{"compound": "rhombohedral Ag3Au2Zn8", "space_group": "R-3m, No. 166", "system": "197Au Mössbauer spectrum", "method": "r2SCAN", "Au quadrupole splitting [mm/s]": -0.98, "principal EFG component Vzz at the Au site [×10²¹ V/m²]": -9.29, "Au-site field-gradient asymmetry parameter": 0.00}
{"compound": "rhombohedral Au2AlBi", "space_group": "R-3m, No. 166", "system": "197Au Mössbauer spectrum", "method": "r2SCAN", "Au quadrupole splitting [mm/s]": 0.45, "principal EFG component Vzz at the Au site [×10²¹ V/m²]": 4.25, "Au-site field-gradient asymmetry parameter": 0.00}
{"compound": "HfRhAu2", "space_group": "Pmmn", "system": "197Au Mössbauer spectrum", "method": "r2SCAN", "Au quadrupole splitting [mm/s]": -0.39, "principal EFG component Vzz at the Au site [×10²¹ V/m²]": -3.66, "Au-site field-gradient asymmetry parameter": 0.16}
{"compound": "Ta2Mn2Ir2GaAl", "space_group": "P-4m2", "system": "193Ir Mössbauer spectrum", "method": "r2SCAN", "Ir quadrupole splitting [mm/s]": -0.44, "principal EFG component Vzz at the Ir site [×10²¹ V/m²]": -2.51, "Ir-site field-gradient asymmetry parameter": 0.93}
{"compound": "orthorhombic Ca3Au2Sn3", "space_group": "Cmcm, No. 63", "system": "197Au Mössbauer spectrum", "method": "r2SCAN", "Au quadrupole splitting [mm/s]": 1.86, "principal EFG component Vzz at the Au site [×10²¹ V/m²]": 17.3, "Au-site field-gradient asymmetry parameter": 0.27}
{"compound": "orthorhombic Pt4Au", "space_group": "Immm, No. 71", "system": "197Au Mössbauer spectrum", "method": "r2SCAN", "Au quadrupole splitting [mm/s]": 0.13, "principal EFG component Vzz at the Au site [×10²¹ V/m²]": 1.14, "Au-site field-gradient asymmetry parameter": 0.64}
{"compound": "tetragonal Ba2IrNSe", "space_group": "P4/mmm, No. 123", "system": "193Ir Mössbauer spectrum", "method": "r²SCAN+rVV10", "Ir quadrupole splitting [mm/s]": -9.44, "principal EFG component Vzz at the Ir site [×10²¹ V/m²]": -61.2, "Ir-site field-gradient asymmetry parameter": 0.00}
{"compound": "Zr3Ir2AuAl3", "space_group": "P-62m", "system": "193Ir Mössbauer spectrum", "method": "r2SCAN", "Ir quadrupole splitting [mm/s]": 7.11, "principal EFG component Vzz at the Ir site [×10²¹ V/m²]": 46.1, "Ir-site field-gradient asymmetry parameter": 0.00}
{"compound": "Sr3Au2", "space_group": "R-3", "system": "197Au Mössbauer spectrum", "method": "r2SCAN", "Au quadrupole splitting [mm/s]": -1.08, "principal EFG component Vzz at the Au site [×10²¹ V/m²]": -8.99, "Au-site field-gradient asymmetry parameter": 0.92}
{"compound": "tetragonal Hf2IrIn", "space_group": "P4/mmm, No. 123", "system": "193Ir Mössbauer spectrum", "method": "r2SCAN", "Ir quadrupole splitting [mm/s]": -3.44, "principal EFG component Vzz at the Ir site [×10²¹ V/m²]": -22.3, "Ir-site field-gradient asymmetry parameter": 0.00}
{"compound": "tetragonal Ti5Fe4Au", "space_group": "P4/mmm, No. 123", "system": "197Au Mössbauer spectrum", "method": "r2SCAN", "Au quadrupole splitting [mm/s]": -1.48, "principal EFG component Vzz at the Au site [×10²¹ V/m²]": -13.9, "Au-site field-gradient asymmetry parameter": 0.00}
{"compound": "Sc3IrGa2", "space_group": "P4/mmm", "system": "193Ir Mössbauer spectrum", "method": "r2SCAN", "Ir quadrupole splitting [mm/s]": -0.78, "principal EFG component Vzz at the Ir site [×10²¹ V/m²]": -5.08, "Ir-site field-gradient asymmetry parameter": 0.00}
{"compound": "Hf2CoIr", "space_group": "Fm-3m", "system": "193Ir Mössbauer spectrum", "method": "r2SCAN", "Ir quadrupole splitting [mm/s]": -0.25, "principal EFG component Vzz at the Ir site [×10²¹ V/m²]": -1.64, "Ir-site field-gradient asymmetry parameter": 0.00}
{"compound": "monoclinic Fe2Pt8Au", "space_group": "C2/m, No. 12", "system": "197Au Mössbauer spectrum", "method": "r2SCAN", "Au quadrupole splitting [mm/s]": -0.44, "principal EFG component Vzz at the Au site [×10²¹ V/m²]": -4.12, "Au-site field-gradient asymmetry parameter": 0.21}
{"compound": "tetragonal Y2Au2Pb", "space_group": "P42/mnm, No. 136", "system": "197Au Mössbauer spectrum", "method": "r2SCAN", "Au quadrupole splitting [mm/s]": 1.28, "principal EFG component Vzz at the Au site [×10²¹ V/m²]": 11.0, "Au-site field-gradient asymmetry parameter": 0.79}
{"compound": "tetragonal HfRhAuZn", "space_group": "I-4m2, No. 119", "system": "197Au Mössbauer spectrum", "method": "r2SCAN", "Au quadrupole splitting [mm/s]": -0.17, "principal EFG component Vzz at the Au site [×10²¹ V/m²]": -1.64, "Au-site field-gradient asymmetry parameter": 0.00}